DFT results

- amorphous In-Zn oxide (In:Zn = 1:5), O atom (of a hydroxyl; neighbours Zn at 2.02 Å (which has 4 O), In at 2.21 Å (6 O), In at 2.42 Å (5 O); H at 0.986 Å; 0.99 Å from the defect) at interstitial H (charge -1; as a hydroxyl; nearest metals Zn at 2.5 Å, Zn at 2.5 Å, Zn at 2.6 Å, Zn at 2.7 Å and In at 2.9 Å): r2SCAN ΔSCF (remark: a learned potential made the glass; it may ionize in a larger cell; metals trap two of the electrons, and in HSE06 such forms are almost never as stable as charge +1; includes a lasting rearrangement of the glass; without the cell's charged background, about 0.2 eV higher per unit of positive charge) core-electron binding energy shift ΔCEBE of O 1s from the O mean in the defect-free film 1.37 eV
- amorphous Ga-Zn oxide (Ga:Zn = 5:1), O atom (of those within 4 Å) whose 1s level changes most at an O vacancy holding two H (charge 0): HSE06 ΔSCF on r2SCAN geometries (remark: not checked against measurements; a learned potential made the glass; some sites include a lasting rearrangement of the glass) mean O 1s core-level binding-energy shift over 8 sites (relative to the O mean in the defect-free film) 0.10 eV, O 1s chemical shift with respect to the average O 1s binding energy in the defect-free film, lowest of 8 sites -0.64 eV, XPS binding-energy shift of O 1s from the oxygen average in the defect-free film (highest value among 8 sites) 1.08 eV, 1σ scatter in ΔEB(O 1s) over 8 sites 0.58 eV
- monoclinic zirconium oxide, (Nb_{Zr} + La_{Zr}) complex, charge 0, atom: O with 1 Nb at 1.88 Å, 1 Zr at 2.20 Å and 1 La at 2.32 Å, 1.9 Å from the defect: r2SCAN ΔSCF (remark: such values missed their lab check) O 1s binding energy shift with respect to the corresponding site in the pristine bulk 0.16 eV, O 1s core-level binding energy shift relative to the average over O sites in the perfect crystal -0.06 eV, O 1s BE shift due to initial-state effects, relative to the same lattice site in the pristine bulk 0.32 eV, final-state relaxation contribution to the O 1s BE shift from the perfect-lattice value at the same site -0.16 eV
- Si(001)–SiO2 interface, O atom (bonded to 2 Si at 1.61 to 1.64 Å with an angle of 134°; 3.1 Å from the defect's centre; 0.3 Å into the amorphous SiO2 from the interface) at a Si dangling bond (backed by three O) with added OH (charge 0; 2.6 Å into the amorphous SiO2 from the interface) in a stack: HSE06 ΔSCF (remark: atoms' shifts narrowly missed their lab check; one small model of the interface) O 1s CLS vs. the same atom with the defect absent 0.16 eV
- Si(111) surface with each topmost Si atom capped by one OH, O atom (in Cl2MoO2; bonded to Mo, and to 2 Si of the surface) of reacted MoO2Cl2 (split into Cl2MoO (on O) and O (on Si)), coverage 0.87 per nm²: HSE06 ΔSCF on r2SCAN+rVV10 geometries (remark: not checked against measurements; an idealized termination; other products may be lower) EB(O 1s) − EB(O 1s, O bonded to Mo in MoO2Cl2 gas) -2.33 eV
- amorphous La2O3 film on amorphous HfO2, O atom (bonded to 4 La at 2.25 to 3.14 Å; 6.3 Å from the defect's centre; 4.9 Å into the amorphous La2O3 from the other interface) at an O vacancy (charge +1; spin moment 1 μB; 3.5 Å into the amorphous La2O3 from the interface) in a stack: HSE06 ΔSCF (remark: atoms' shifts narrowly missed their lab check; one small model of the interface; the mean of any spin-split line) ΔBE(O 1s) vs. the interior mean of defect-free amorphous La2O3 -0.12 eV
- (101) face of alpha-cristobalite (SiO2) bearing 4.9 silicon-bonded CH3 groups per square nanometer, O atom (in O4Ru; bonded to Ru; one of 2 alike) of reacted RuO4 (turned into CH3O4Ru (with CH3 from the slab, on Si)), coverage 0.61 per nm²: HSE06 ΔSCF on r2SCAN+rVV10 geometries (remark: not checked against measurements; other products may be lower; less sure, as electrons probably drifted into a level that the hole pulls down) EB(O 1s) − EB(O 1s, O bonded to Ru in RuO4 gas) -2.33 eV
- amorphous In-Ga-Zn oxide (In:Ga:Zn = 5:1:6), O atom (neighbours Zn at 1.88 Å (which has 4 O), Zn at 1.95 Å (4 O), In at 2.14 Å (4 O); 2.34 Å from the defect) at an O vacancy with one H 2.6 Å away (charge -1; as H on metal; the missing O was bonded to 2 In and 2 Zn; the metals nearest to the vacant site are In at 1.6 Å, In at 1.9 Å, Zn at 2.6 Å, Zn at 2.7 Å and Zn at 2.9 Å): HSE06 ΔSCF on r2SCAN geometries (remark: not checked against measurements; a learned potential made the glass; it may ionize in a larger cell; metals trap two of the electrons, and in HSE06 such forms are almost never as stable as charge +1; without the cell's charged background, about 0.2 eV higher per unit of positive charge) core-electron binding energy shift ΔCEBE of O 1s from the O mean in the defect-free film -0.79 eV